{"compound": "Au2CdSnTe4", "space_group": "I-42m", "method": "DFT (LDA)", "formation enthalpy [eV atom⁻¹]": -0.10}